Compound; Symmetry; Case; Method; Remark; Average outward displacement of the defect's nearest neighbors [Å]; Maximum displacement of a host atom from its unrelaxed position [Å]
In6GaAlN8; Cm; neutral In monovacancy (site 6 of 6), simulation box of 32 atoms; DFT (r2SCAN); -; 0.165; 0.238
TiIrSi; P31m; neutral Ti monovacancy, simulation box of 27 atoms; DFT (r2SCAN); -; -0.019; 0.361
VCo2Pt; P4/mmm; neutral Co monovacancy, simulation box of 32 atoms; DFT (r2SCAN); doubtful; -0.009; 0.068
BaCuAs; P63/mmc; neutral Cu monovacancy, simulation box of 24 atoms; DFT (r2SCAN); -; 0.080; 0.080
Cd6HgS6Se; R3m; neutral S vacancy (site 1 of 6), 42-atom cell; DFT-PBEsol; -; -0.305; 0.758
Ti3CoAl8; P2/m; neutral Al monovacancy (site 3 of 5), simulation box of 24 atoms; DFT (r2SCAN); -; -0.026; 0.109
HfZr2V2N5; R-3m; neutral Hf on the Zr site, simulation box of 40 atoms; DFT (r2SCAN); doubtful; -0.038; 0.054
Cs2LiPO4; Cmc21; neutral Li monovacancy, simulation box of 32 atoms; DFT (r2SCAN); -; 0.229; 0.464
TaW3Se5Te3; P3m1; neutral Se monovacancy (site 2 of 5), simulation box of 48 atoms; r²SCAN+rVV10; -; -0.058; 0.105
Cd3Zn2Te5; I-4m2; neutral Zn on the Te site (site 3 of 3), simulation box of 30 atoms; DFT (r2SCAN); -; -0.184; 0.843
Ge3Si2C; P3m1; neutral Ge monovacancy (next to 3 Ge and 1 Si), simulation box of 24 atoms; DFT (r2SCAN); -; -0.318; 0.347
TiPd6Bi; P4/mmm; neutral Ti on the Bi site, simulation box of 32 atoms; DFT (r2SCAN); -; -0.102; 0.142
InGa4Al2As7; R3m; neutral Ga monovacancy (site 3 of 4), simulation box of 42 atoms; DFT (r2SCAN); -; -0.190; 0.257
Zn2PBr; I-42d; neutral Br monovacancy, simulation box of 32 atoms; DFT (r2SCAN); -; -0.002; 0.032
In2Al4AsSb5; P1; neutral Al vacancy (site 1 of 4), 24-atom cell; DFT (r2SCAN); -; -0.171; 0.387
cubic Sc3In; -; neutral Sc monovacancy, simulation box of 32 atoms; DFT-PBEsol; -; -0.052; 0.117
Ta3W4Mo2; P-3m1; neutral Mo on the Ta site (next to 1 Mo, 3 Ta and 4 W), simulation box of 36 atoms; DFT (r2SCAN); -; -0.025; 0.030
CaCu2SiS4; I-42m; neutral Ca monovacancy, simulation box of 32 atoms; DFT (r2SCAN); -; -0.113; 0.118
HfRh2Al5; I4/mmm; neutral Hf-on-Al antisite (13-fold site), 40-atom cell; DFT (r2SCAN); -; 0.041; 0.127
Rh2Ga5; P-1; neutral Rh on the Ga site (12-fold site), simulation box of 28 atoms; DFT (r2SCAN); -; -0.052; 0.350
Nb2CuAl3; R-3m; neutral Cu-on-Al antisite, 24-atom cell; DFT (r2SCAN); -; -0.053; 0.082
GaAl3N4; I-42m; neutral Al on the Ga site, simulation box of 40 atoms; DFT (r2SCAN); -; -0.051; 0.051
MgY2Sc; P4mm; neutral Y monovacancy (next to 4 Sc and 8 Y), simulation box of 32 atoms; DFT (r2SCAN); -; 0.021; 0.063
MgCd2Zn3O6; Pm; neutral Cd monovacancy (site 2 of 2), simulation box of 24 atoms; DFT (r2SCAN); -; 0.094; 0.118